Task: estimate the r2SCAN with HSE06 band edges result for aluminum antimonide (001) covered by platinum silicide (remark: this method failed a lab check: a barrier's change between two contacts on one III–V crystal; this method failed a lab check: a barrier's change between two nitrides or other such compounds on Si or Ge).
Answer: electron Schottky barrier 0.930 eV and hole Schottky barrier 0.641 eV

Q: What does r2SCAN+rVV10 give for YNiSb (100) with a cubic lead titanate (100) overlayer?
A: The ideal work of separation is 1.60 J m⁻², the shortest nearest-neighbor distance across the interface is 1.83 Å and the dipole potential step across the interface is -0.207 eV.

Task: estimate the r2SCAN+rVV10 result for Pnma SrCO3(001) on C2/m NiPS3(001).
Answer: ideal work of separation 0.334 J m⁻², shortest nearest-neighbor distance across the interface 3.01 Å and dipole potential step across the interface -0.421 eV

Task: estimate the r2SCAN+rVV10 with HSE06 band edges result for P4/nmm SnO(001) on Pnma LaBO3(100).
Answer: valence band offset of SnO with respect to LaBO3 3.21 eV and conduction band offset of SnO with respect to LaBO3 -3.29 eV

Task: estimate the HSE06 with spin–orbit coupling result for a SiGe (Ge content 28.125%)/silicon heterostructure on a (001) Si substrate.
Answer: conduction band offset of Si with respect to Si0.71875Ge0.28125 -0.0889 eV, valence band offset of Si0.71875Ge0.28125 with respect to Si 0.297 eV, calculated Eg(Si0.71875Ge0.28125) 0.915 eV and calculated Eg(Si) 1.12 eV

Task: estimate the r2SCAN result for Ta8CoSi3 (P4/mcc).
Answer: net magnetization 0.00 μB per atom

Task: estimate the r2SCAN+rVV10 result for rhombohedral lanthanum aluminate (10-14) with an iridium (110) overlayer (remark: this method failed a lab check: work of separation).
Answer: ideal work of separation 1.97 J m⁻²

Q: What does r2SCAN+rVV10 with HSE06 band edges give for gadolinium aluminate (100)/beryllium selenide (110) (remark: 4f levels left out)?
A: The valence band offset of GdAlO3 with respect to BeSe is -3.05 eV and the conduction band offset of GdAlO3 with respect to BeSe is 0.450 eV.

Q: What does HSE06 give for Tl7CaCd12Te8F17 (#44)?
A: The calculated bandgap energy is 1.39 eV.

Q: What does r2SCAN+rVV10 give for indium vanadate (010) with a tellurium (10-10) overlayer?
A: The ideal work of separation is 0.461 J m⁻², the shortest nearest-neighbor distance across the interface is 2.97 Å and the dipole potential step across the interface is -1.19 eV.

Q: What does r2SCAN+rVV10 give for cubic hafnium oxide (111) with a MgPSe3 (0001) overlayer?
A: The ideal work of separation is 0.427 J m⁻², the shortest nearest-neighbor distance across the interface is 3.34 Å and the dipole potential step across the interface is -0.569 eV.

Task: estimate the r2SCAN result for InGaP2 (001) covered by zirconium.
Answer: interfacial energy γ -2.19 J m⁻²